First-principles data

gas-phase electron-impact dissociative ionization e + WHCl4 → WHCl3⁺ + Cl + 2e | PBE0-D3(BJ)//ωB97X-D3(BJ) (remark: not checked against measurements) | thermochemical threshold energy at 0 K 11.16 eV
a parallel bilayer of PtSe2 on ZrS2 in AbC CaB stacking, sites lettered from the bottom, anions in capitals, strained to a common lattice | HSE06-D3(BJ) on r2SCAN+rVV10 geometries (remark: not checked against measurements) | electrostatic potential step (vacuum above minus below) 82.3 mV
H–Ge(100)(2×1) with one Ge–H bond per dimer atom, O atom (in ClMoO2; bonded to Mo; one of 2 alike) of the adsorbed product of the step Ge-H* + MoO2Cl2 → Ge-MoO2Cl* + HCl, surface coverage 0.78 nm⁻² | PBEsol ΔSCF on r2SCAN+rVV10 geometries (remark: not checked against measurements; the product may have lower forms; less sure, as electrons probably drifted into a level that the hole pulls down) | core-level O 1s binding-energy shift (relative to O bonded to Mo in gaseous MoO2Cl2) -3.33 eV
gas-phase DEA channel TiF2(OH) + e⁻ → TiF2⁻ + OH | r2SCAN-D4//ωB97X-D3(BJ) (remark: not checked against measurements) | thermochemical threshold energy at 0 K 4.36 eV
CoCl2(10-14), reaction Co(NH3)* + 2 Cl* → Co vacancy + CoCl2(NH3)(g) at a top Co atom (originally bonded to 5 Cl), in-plane supercell area: 1.49 nm2 | ωB97M-V//r2SCAN+rVV10 (remark: not checked against measurements) | desorption energy of the etch product 3.07 eV
AsH3 on Ru(0001) with one hcp-hollow O per four surface Ru atoms in a (2×2) arrangement, non-dissociative adsorption, θ = 0.99 nm⁻² | r2SCAN+rVV10 (remark: at best metastable, as a reacted form is lower in r2SCAN+rVV10) | shortest bond from adsorbate As to surface Ru 2.44 Å | largest change in As-H bond length on adsorption -0.011 Å
polar orthorhombic HfO2 (space group Pca2_1) with 6.25% of the cations replaced by Al and 3.12% of the anions replaced by F, zero stress, single Hf30Al2O62F2 SQS, single domain, axis 1 ∥ long axis, axis 3 ∥ P (fluorite reference) | DFT-r2SCAN (remark: not checked against measurements) | piezoelectric constant d33 -1.8 pm/V | piezoelectric constant d31 -7.0 pm/V | piezoelectric constant d32 -0.9 pm/V | piezoelectric constant d15 -9.8 pm/V | piezoelectric constant d24 8.3 pm/V | piezoelectric constant d33,f of a clamped film (along c) -3.68 pm/V
atomic O adsorbed on Al-terminated θ-CuAl2(001) precovered with 13.7 O per nm², periodic surface cell of 1.46 square nanometres | r2SCAN+rVV10//rev-vdW-DF2 (remark: the same calculation in rev-vdW-DF2 missed its lab check on clean surfaces; the surface itself rearranges; the layer rearranges into a higher form than its reference, and a lower one may exist; the layer has a lower arrangement that the search missed; may include a further rebuilding of the surface) | formation energy (against H2O(g) and H2(g)) -2.03 eV | change in adsorption energy from the clean surface (positive if weaker) 0.18 eV
the gas-phase dissociation HfFCl2⁻ → HfCl2 + F⁻ | ωB97M-V//ωB97X-D3(BJ) (remark: not checked against measurements) | dissociation energy at 0 K 4.65 eV
gaseous SiMeI, name: iodo(methyl)silicon | ωB97M-V without VV10//ωB97X-D3(BJ) | dipole moment 1.90 D
pseudomorphic Nb/Pt(100) | rev-vdW-DF2 (remark: the same calculation in r2SCAN+rVV10 missed its lab check on wetting; the program warned about an electronic state) | binding energy per atom of the first monolayer against free atoms (positive if bound) 7.71 eV
HF-induced splitting of GeH(SiH3)2-SiH3 (SiGe model cluster) at its Ge–Si bond under aqueous conditions, direct mechanism with no adduct intermediate, 3 additional explicit waters, etchant concentration 1 mol/L | LC-ωPBE-D3(BJ)/SMD//B3LYP-D4 (remark: this method missed its lab check; ωB97M-V's barriers for Ge and SiGe are far above those from measured etch rates) | Gibbs energy barrier at 25 °C (largest rise from the reactants or any minimum reached first) 195.2 kJ/mol | log10 of the Eyring rate per bond in s⁻¹ (25 °C, 1 mol/L of etchant) -21.4
pentatitanium trisilicide (Ti5Si3) (P63/mcm), Ti_Si-V_Si pair | DFT-r2SCAN (remark: not checked against measurements; uses lower magnetic states in which it wasn't relaxed) | binding energy (positive if they attract) (Si vacancy and Ti on Si's site) 0.30 eV
bare Mo(110) slab, surface Mo atom (bonded to 10 Mo, and to Si of the adsorbate; 0.1 Å above the adsorbate-free surface's top heavy atom) beside the adsorbed product of the step SiH3* → SiH2* + H* (earlier: SiH4 dissociates at its bond to H), surface coverage 0.89 nm⁻² | RPBE ΔSCF on r2SCAN+rVV10 geometries (remark: its lab check passed, but had no case like this; the product may have lower forms) | core-level Mo 3d5/2 binding energy (from the Fermi level, calibrated to one measured line) 227.75 eV | core-level Mo 3d5/2 binding-energy shift (relative to the substrate's own line) -0.15 eV
amorphous In-Ga-Zn-O (In:Ga:Zn = 2:1:3), Zn atom (bonded to 4 O at 2.01 to 2.02 Å), defect-free quenched configuration #1 | LAK on r2SCAN geometries (remark: such values missed their lab check; a learned potential made the glass) | quadrupole coupling C_Q of ⁶⁷Zn -16.0 MHz
V_O defect in amorphous In2O3, N = 180 atoms, sample 5, E_F − E_CBM = 0, with respect to ½O2 | HSE06 (relaxed in HSE06) (remark: a learned potential made the glass; not checked against measurements) | formation energy at the most stable site (charge +2) 0.88 eV | formation energy at the most stable site (charge 0) 2.29 eV